{"formula": "Fe₁₃Si₂", "sg": "C2/m", "xc": "TASK", "D(E) averaged from about 0.4 eV below to about 0.4 eV above E_F [states/eV per atom]": 0.527, "near-E_F spin polarization [%]": -40.77, "max. atomic spin moment m_s [μB]": 2.640}
{"formula": "Pd₃In₇", "sg": "Im-3m", "case": "Au(Pd) center, on 1 of 12 sublattice sites", "xc": "PBEsol", "remark": "doubtful", "D(E) averaged from about 0.4 eV below to about 0.4 eV above E_F [states/eV per atom]": 0.216}
{"formula": "Ir₅Al₆", "sg": "Immm", "xc": "HSE06", "D(E) averaged from about 0.4 eV below to about 0.4 eV above E_F [states/eV per atom]": 0.202}
{"formula": "Y3PdAg2", "sg": "P4/mmm", "case": "Au substituting for Pd, 1 in 4", "xc": "r2SCAN+rVV10", "D(E) averaged from about 0.4 eV below to about 0.4 eV above E_F [states/eV per atom]": 0.673}
{"formula": "Ti₈AlC₄", "sg": "I4/m", "case": "neutral V(Ti) center (site 1 of 2), 26-atom supercell", "xc": "PBEsol", "D(E) averaged from about 0.4 eV below to about 0.4 eV above E_F [states/eV per atom]": 0.678}
{"formula": "La₅Ag₃", "sg": "P4/mmm", "xc": "PBEsol", "D(E) averaged from about 0.4 eV below to about 0.4 eV above E_F [states/eV per atom]": 1.141}
{"formula": "Ba₂Au₃Zn₄Ge", "sg": "P-4m2", "xc": "rev-vdW-DF2", "D(E) averaged from about 0.4 eV below to about 0.4 eV above E_F [states/eV per atom]": 0.479}
{"formula": "La₄SnAsS₂", "sg": "P2/m", "xc": "N12", "D(E) averaged from about 0.4 eV below to about 0.4 eV above E_F [states/eV per atom]": 0.516}
{"formula": "SrMgZnGa₂", "sg": "I-4m2", "case": "Al(Ga) center, x_Al = 10%", "xc": "PBEsol", "D(E) averaged from about 0.4 eV below to about 0.4 eV above E_F [states/eV per atom]": 0.421}
{"formula": "AuIn2", "sg": "Fm-3m", "case": "Ti substituting for Au, 1 in 8", "xc": "HSE06", "D(E) averaged from about 0.4 eV below to about 0.4 eV above E_F [states/eV per atom]": 0.380}
{"formula": "BaCo₂Ga₉", "sg": "P6/mmm", "case": "neutral V(Ga) center (2-fold site), 24-atom supercell", "xc": "PBEsol", "D(E) averaged from about 0.4 eV below to about 0.4 eV above E_F [states/eV per atom]": 0.420}
{"formula": "NiSn₂", "sg": "Fm-3m", "case": "neutral V(Sn) center, 24-atom supercell", "xc": "LDA", "remark": "doubtful", "D(E) averaged from about 0.4 eV below to about 0.4 eV above E_F [states/eV per atom]": 0.455}